DFT results

rSCAN gives Rb2CuAgZn2S4 (C2/m) (remark: doubtful: it includes the strain energy of another functional's geometry) an energy of mixing from RbAgZnS2 and RbCuZnS2 in the Cmme structure of -1.075 meV/atom.